First-principles data

ordered Ga$_{0.5}$Al$_{0.5}$As (P$\bar{4}$m2, tetragonal), +5.4% shear strain between [100] and [001] / AM05 / electron effective mass 0.07 m_e
C$_{22}$H$_{14}$N$_2$O$_2$S (C2/c, monoclinic), +1.6% biaxial strain in the (100) plane, other dimensions held / rVV10 (remark: doubtful) / electron effective mass 4.24 m_e
La2AlLuO6 (Pm), +1% uniaxial strain along [001] / DFT (r2SCAN) / electron effective mass 0.55 m_e
C12H8AuN5O3 (C2) / r²SCAN+D3(BJ) / electron effective mass 3.90 m_e